Computed values

crystal, case, functional, remark, result
Si(110)/SiO₂ interface, "Si dangling bond (backed by three Si, a centre of the Pb family) near the interface, 0.9 Å into the Si from interface 1, total charge 0, reaction: Si• + HCl → Si-Cl + H", LC-ωPBE, "one path at one site in one model; the released atom ends up bonded, not free; not checked against measurements", "energy of the reaction-path starting point relative to the neutral dangling bond and HCl at infinite separation 1.15 eV; transition-state energy, ETS, with the bare neutral dangling bond and HCl in the gas phase as the energy zero 1.52 eV; EFS relative to neutral DB + HCl(g) 0.11 eV; reaction energy from isolated reactants to isolated products 0.69 eV"
Si dangling bond (three C back bonds) near the interface of SiO₂ with the polar faces of 4H-SiC, "0.8 Å into the 4H-SiC from interface 1, the Si face, (0001), of 4H-SiC against SiO2, total charge 0, reaction: Si• + HCl → Si-Cl + H", RPBE, "one path at one site in one model; the released atom ends up bonded, not free; the reactants have a lower arrangement; not checked against measurements", energy of the reaction-path starting point relative to the neutral dangling bond and HCl at infinite separation 1.44 eV